First-principles data

* K3Ac2PuSe6 [C2/m]: r²SCAN+rVV10 sizes of spin moments (with spin-orbit coupling, Pu) 4.68 μB, net spin moment (with spin-orbit coupling) 4.86 μB per formula unit
* double perovskite Sr$_{2}$CuOsO$_{6}$: r²SCAN+U sizes of spin moments (with spin-orbit coupling, Cu) 0.64 μB, sizes of spin moments (with spin-orbit coupling, Os) 0.79 μB, net spin moment (with spin-orbit coupling) 0.91 μB per formula unit